Calculated properties

Task: estimate the DFT-LDA result for the tin antimonide SnSb7 [R-3, #148].
Answer: density of states N(E) averaged over approximately EF ± 0.2 eV 0.435 states/eV per atom

Task: estimate the GGA-PBEsol result for Mg2Ni3P [R-3m] (+0.5% uniaxial strain along [0001]).
Answer: density of states N(E) averaged over approximately EF ± 0.2 eV 0.502 states/eV per atom, energy relative to the unstrained structure 0.238 meV atom⁻¹ and uniaxial stress σ (positive in tension) 1.275 GPa

Q: What does r²SCAN give for the palladium cobalt silicide PdCo2Si6 [P-3m1, #164]?
A: The density of states N(E) averaged over approximately EF ± 0.2 eV is 0.244 states/eV per atom.

Task: estimate the optB88-vdW result for intermetallic Ag2CoSn [F-43m, #216].
Answer: density of states N(E) averaged over approximately EF ± 0.2 eV 0.734 states/eV per atom, Fermi-surface average of vF 4.253 10⁵ m/s, spin polarisation of the electronic states near the Fermi level -38.83 % and highest spin moment of any atom 0.817 μB

Task: estimate the GGA-PBE result for 3C-silver (remark: doubtful).
Answer: density of states N(E) averaged over approximately EF ± 0.2 eV 0.262 states/eV per atom

Q: What does MS2 give for intermetallic Cu2Bi [P6_3/mmc, #194] (under an applied pressure of 6 GPa)?
A: The density of states N(E) averaged over approximately EF ± 0.2 eV is 0.338 states/eV per atom.

Q: What does r²SCAN give for BaMn2SnO6 [P4/mmm]?
A: The density of states N(E) averaged over approximately EF ± 0.2 eV is 0.211 states/eV per atom, the spin polarisation of the electronic states near the Fermi level is 91.45 % and the highest spin moment of any atom is 3.139 μB.

Q: What does GGA-PBEsol give for Sc3Si2Cl [P-3m1, #164]?
A: The density of states N(E) averaged over approximately EF ± 0.2 eV is 0.358 states/eV per atom.

Task: estimate the r²SCAN result for Ir2GeSi2 [I4/mmm, #139] (+2.25% (001) biaxial strain).
Answer: density of states N(E) averaged over approximately EF ± 0.2 eV 0.433 states/eV per atom, energy relative to the unstrained structure 16.05 meV atom⁻¹ and mean in-plane stress σ∥ (positive = tensile) 6.624 GPa

Q: What does GGA-PBEsol give for In4LiF5 [R-3m] (on the lattice of Na4LiF5)?
A: The density of states N(E) averaged over approximately EF ± 0.2 eV is 0.096 states/eV per atom.

Task: estimate the PW91 result for a sheet of MoPtS4.
Answer: density of states N(E) averaged over approximately EF ± 0.2 eV 0.790 states/eV per atom

Q: What does GGA-PBE give for intermetallic AuCuSn2 [Pmma, #51] (uniaxially strained by -3% along [010])?
A: The density of states N(E) averaged over approximately EF ± 0.2 eV is 0.366 states/eV per atom, the energy relative to the unstrained structure is 3.052 meV atom⁻¹ and the uniaxial stress σ (positive in tension) is -1.430 GPa.

Task: estimate the GGA-PBE result for intermetallic CoNi2Cu [P2/m, #10] (-2.4% uniaxial deformation along [010], cell otherwise fixed).
Answer: density of states N(E) averaged over approximately EF ± 0.2 eV 1.245 states/eV per atom, Fermi-surface average of vF 2.491 10⁵ m/s, spin polarisation of the electronic states near the Fermi level -70.51 % and highest spin moment of any atom 1.646 μB

Task: estimate the r²SCAN result for ordered Hf0.25Zr0.5Ti0.25N [P2/m, #10] (+3.6% biaxial strain in (001), no Poisson relaxation).
Answer: density of states N(E) averaged over approximately EF ± 0.2 eV 0.406 states/eV per atom, energy relative to the unstrained structure 51.27 meV atom⁻¹ and mean in-plane stress σ∥ (positive = tensile) 18.99 GPa

Q: What does GGA-PBE give for Ta2Nb3C2N3 [Amm2, #38] (+2% (001) biaxial strain)?
A: The density of states N(E) averaged over approximately EF ± 0.2 eV is 0.516 states/eV per atom, the energy relative to the unstrained structure is 17.75 meV atom⁻¹ and the mean in-plane stress σ∥ (positive = tensile) is 12.72 GPa.

Q: What does GGA-PBEsol give for intermetallic CuPdNiGa [F-43m, #216]?
A: The density of states N(E) averaged over approximately EF ± 0.2 eV is 0.549 states/eV per atom and the Fermi-surface average of vF is 5.472 10⁵ m/s.

Q: What does r²SCAN give for ordered Zr0.5Ti0.5Ge0.5Si1.5 [C2, #5]?
A: The density of states N(E) averaged over approximately EF ± 0.2 eV is 0.335 states/eV per atom.

Task: estimate the GGA-PBEsol result for the iridium silicide Ir2Si [P6_3/mmc, #194] (under an applied pressure of 20 GPa).
Answer: density of states N(E) averaged over approximately EF ± 0.2 eV 0.446 states/eV per atom

Task: estimate the GGA-PBE result for cubic perovskite BaMoO3.
Answer: density of states N(E) averaged over approximately EF ± 0.2 eV 0.403 states/eV per atom, arithmetic mean of the Voigt and Reuss shear moduli 93.39 GPa, Hill-averaged Young's modulus 238.1 GPa, C11 312.8 GPa, C12 107.5 GPa and C44 87.68 GPa
When BaMoO3 (Pm-3m) is measured, the shear modulus is 94 GPa (cubic perovskite).

Task: estimate the GGA-PBE result for the calcium indium silicide CaIn2Si2 [P4mm, #99] (remark: doubtful).
Answer: density of states N(E) averaged over approximately EF ± 0.2 eV 0.137 states/eV per atom

Task: estimate the GGA-PBE result for the niobium arsenide Nb5As4 [I4/m, #87].
Answer: density of states N(E) averaged over approximately EF ± 0.2 eV 0.422 states/eV per atom

Q: What does vdW-DF-cx give for PdAs2 [I4/mmm] (+2.4% biaxial strain in the (001) plane, other dimensions held)?
A: The density of states N(E) averaged over approximately EF ± 0.2 eV is 0.443 states/eV per atom, the Fermi-surface average of vF is 7.412 10⁵ m/s, the energy relative to the unstrained structure is 12.39 meV atom⁻¹ and the mean in-plane stress σ∥ (positive = tensile) is 4.303 GPa.

Q: What does DFT-LDA give for ordered Sn0.5Ge0.5 [P6_3mc, #186]?
A: The density of states N(E) averaged over approximately EF ± 0.2 eV is 0.044 states/eV per atom and the relative total energy (P3m1 phase taken as zero) is -35.38 meV atom⁻¹.

Task: estimate the GGA-PBE result for intermetallic FePd2Pt [Pmmm, #47].
Answer: density of states N(E) averaged over approximately EF ± 0.2 eV 0.924 states/eV per atom, Fermi-surface average of vF 3.308 10⁵ m/s, spin polarisation of the electronic states near the Fermi level -32.38 % and highest spin moment of any atom 3.079 μB